Calculations on C24H23NO5S [P1] with r²SCAN+rVV10 yield an E_hull of 185 meV/atom, an E_coh per atom of 5.04 eV per atom and a calculated density of 1.39 g/cm3.
Calculations on Nb2RhIrGe2 [Pm] with DFT-r2SCAN yield a C44 of 72.3 GPa, a C55 of 72.4 GPa, a C66 of 85.1 GPa, a C15 of -18.0 GPa, a C25 of 18.1 GPa and a C35 of 0.0 GPa.